At the DFT-PBEsol level, a Cd atom occupying an Al lattice site (3-fold site) in trigonal Ga2AlN2As in P3m1 (on 1 of 6 sublattice sites) shows a substitution energy E_sub of 0.81 eV.
According to MACE-MPA-0+D3(BJ) (machine-learned potential), a La atom occupying a W lattice site in 2H-tungsten disulphide in P63/mmc (on 1 of 8 sublattice sites) has a substitution energy E_sub of 1.76 eV.
According to DFT-HSE06, a Hf atom occupying a Ta lattice site in tetragonal Ta2Nb2Ru in I4/mmm (on 1 of 10 sublattice sites) has a substitution energy E_sub of -0.05 eV.
According to r2SCAN+rVV10, a Ni atom occupying a Pt lattice site (site 1 of 5) in tetragonal VPt14Zn in P4/mmm (on 1 of 28 sublattice sites) has a substitution energy E_sub of -0.35 eV.
According to DFT-PBEsol, an Ag atom occupying a vanadium lattice site in B-vanadium(V) oxide (on 1 of 8 sublattice sites) has a substitution energy E_sub of 10.43 eV.
At the DFT-PBEsol level, a Hg atom occupying a Tl lattice site (6-fold site) in orthorhombic Nb2Tl5S4Cl9 in Immm (on 1 of 10 sublattice sites) shows a substitution energy E_sub of 1.68 eV.
At the DFT-r2SCAN level, Sr substituting for Ba (next to 2 Ga and 6 Pt) in Ba3Pt3Ga in P-1 (1 in 12) shows a substitution energy E_sub of -0.08 eV.
According to SevenNet-0 (machine-learned potential), an As atom occupying an O lattice site (5-fold site) in high-temperature hexagonal barium monoaluminate (on 1 of 24 sublattice sites) has a substitution energy E_sub of 6.23 eV.
At the r2SCAN+D3(BJ)-ATM level, a S atom occupying an O lattice site (site 1 of 9) in monoclinic Zn3BPO7 in Cm (on 1 of 28 sublattice sites) shows a substitution energy E_sub of 3.05 eV.
At the DFT (LDA) level, a P atom occupying a N lattice site (site 2 of 5) in trigonal In3Ga3N5As in P3m1 (on 1 of 20 sublattice sites) (remark: doubtful: it includes the strain energy of another functional's geometry) shows a substitution energy E_sub of 1.47 eV.
At the DFT-r2SCAN level, In substituting for Al in β-Al2TiO5 in Cmcm (1 in 12) (remark: doubtful: the cell isn't fully relaxed) shows a substitution energy E_sub of 4.62 eV.
At the DFT-PBEsol level, a Ti atom occupying an Au lattice site in purple plague (AuAl2) in Fm-3m (on 1 of 8 sublattice sites) shows a substitution energy E_sub of 2.96 eV.
At the DFT-r2SCAN level, Sr substituting for La in LaYBi in I4/mmm (1 in 10) shows a substitution energy E_sub of 0.64 eV.
According to DFT-r2SCAN, As substituting for Te in Cu2ZnSiS2Te2 in Fmm2 (1 in 8) has a substitution energy E_sub of 0.17 eV.
At the PET-OMat-S (machine-learned potential) level, Na substituting for Ta in rock-salt TaC in Fm-3m (1 in 27) shows a substitution energy E_sub of 3.05 eV.
According to r2SCAN+rVV10, a Ge atom occupying a Ga lattice site in tetragonal BaMnGa3 in P4/mmm (on 1 of 18 sublattice sites) (remark: doubtful) has a substitution energy E_sub of -0.19 eV.
According to DFT-r2SCAN, Lu substituting for Ba (site 3 of 3) in Ba4Ta2O9 in P63/m (1 in 8) has a substitution energy E_sub of 0.53 eV.
According to DFT-HSE06, a S atom occupying a Cl lattice site in monoclinic Tl3ClBr2 in C2/m (on 1 of 5 sublattice sites) (remark: doubtful: this method may have relaxed the cell to another structure than the given one) has a substitution energy E_sub of 2.86 eV.
At the DFT (LDA) level, an Y atom occupying a Sr lattice site in tetragonal SrMg6Ag2 in P4/mmm (on 1 of 4 sublattice sites) (remark: doubtful: it includes the strain energy of another functional's geometry) shows a substitution energy E_sub of 0.37 eV.
According to r2SCAN+rVV10, Si substituting for As (site 1 of 4) in In5AlN2As4 in P3m1 (1 in 12) has a substitution energy E_sub of 1.48 eV.
At the r2SCAN+rVV10 level, Cu substituting for Mn (8-fold site) in Mn3Al4 in I4/mmm (1 in 15) (remark: doubtful: it includes the strain energy of another functional's geometry) shows a substitution energy E_sub of 0.01 eV.
According to SOGGA, a Co atom occupying a Ni lattice site in orthorhombic RuRh2NiAl4 in Amm2 (on 1 of 4 sublattice sites) (remark: doubtful: it includes the strain energy of another functional's geometry) has a substitution energy E_sub of 0.04 eV.
At the DFT-r2SCAN level, a P atom occupying a Te lattice site (site 6 of 6) in triclinic Cd3Hg2ZnTe6 in P1 (on 1 of 18 sublattice sites) (remark: doubtful) shows a substitution energy E_sub of 1.44 eV.
At the optPBE-vdW level, a Ga atom occupying a Si lattice site (site 2 of 2) in monoclinic barium disilicide (BaSi2) in C2/m (on 1 of 16 sublattice sites) (remark: doubtful: it includes the strain energy of another functional's geometry) shows a substitution energy E_sub of -0.41 eV.
According to DFT-r2SCAN, a Sr atom occupying a La lattice site (site 1 of 2) in tetragonal CaLa5S8 in I-4 (on 1 of 10 sublattice sites) has a substitution energy E_sub of -0.26 eV.
According to PET-OMat-S (machine-learned potential), a Zr atom occupying a Ti lattice site in hexagonal Ti2Si3 in P63/mmc (on 1 of 16 sublattice sites) has a substitution energy E_sub of -0.14 eV.
At the SCAN+rVV10 level, a vanadium atom occupying a Ti lattice site in tetragonal Mg2ZrTiO6 in P4mm (on 1 of 4 sublattice sites) (remark: doubtful: it includes the strain energy of another functional's geometry) shows a substitution energy E_sub of 2.07 eV.
According to vdW-DF-cx, Au substituting for Ge in NbGe2 in P3212 (1 in 18) (remark: doubtful: it includes the strain energy of another functional's geometry) has a substitution energy E_sub of 0.84 eV.
At the DFT (LDA) level, H substituting for O (site 3 of 4) in Bi2Al4O9 in Pbam (1 in 18) (remark: doubtful: it includes the strain energy of another functional's geometry) shows a substitution energy E_sub of 5.90 eV.
At the DFT-HSE06 level, a Pt atom occupying a Rh lattice site in cubic RhZn7 in Fm-3m (on 1 of 4 sublattice sites) shows a substitution energy E_sub of -0.05 eV.
According to PET-OMat-S (machine-learned potential), a Ti atom occupying a Sc lattice site (8-fold site) in rhombohedral Sc4AgZnGa2 in R-3m (on 1 of 16 sublattice sites) has a substitution energy E_sub of 0.74 eV.
According to DFT-PBEsol, a Bi atom occupying a Nb lattice site (next to 5 Au and 9 Nb) in tetragonal Nb3Au2 in I4/mmm (on 1 of 15 sublattice sites) has a substitution energy E_sub of 1.54 eV.